| Crystal | Space group | Case | Functional | Result |
|---|---|---|---|---|
| InGa3Al2P2As4 | P1 | +1% uniaxial strain along [100] | GGA-PBEsol | largest As–ligand distance in the first coordination shell 2.606 Å; average lateral strain -0.247 % |
| Al3As3Ga2P2 | Imm2, orthorhombic | -1% biaxial strain in the (100) plane | GGA-PBE | largest As–ligand distance in the first coordination shell 2.466 Å; relative change in the (100) interplanar spacing 0.581 % |
| AsNbPTa | Pmm2, orthorhombic | +0.75% biaxial strain in the (001) plane | r²SCAN | largest As–ligand distance in the first coordination shell 2.620 Å; relative change in the (001) interplanar spacing -0.654 % |
| As4Ba4MgZn | I222, orthorhombic | -1.5% biaxial strain in the (001) plane | GGA-PBE | largest As–ligand distance in the first coordination shell 2.676 Å; relative change in the (001) interplanar spacing 1.001 % |
| Ga6PNAs3Sb | Cm | +0.5% biaxial strain in the (010) plane | GGA-PBE | largest As–ligand distance in the first coordination shell 2.487 Å; relative change in the (010) interplanar spacing -0.303 % |
| AsNb8P7 | C2, monoclinic | +0.5% uniaxial strain along [100] | GGA-PBE | largest As–ligand distance in the first coordination shell 2.604 Å; average lateral strain -0.111 % |
| potassium arsenite (KAsO2) | Pbcm, orthorhombic | +1% biaxial strain in the (100) plane | GGA-PBEsol | largest As–ligand distance in the first coordination shell 1.868 Å; relative change in the (100) interplanar spacing -0.400 % |
| Al4As5Ga3P2 | Cm, monoclinic | -3% biaxial strain in the (010) plane | GGA-PBEsol | largest As–ligand distance in the first coordination shell 2.432 Å; relative change in the (010) interplanar spacing 2.071 % |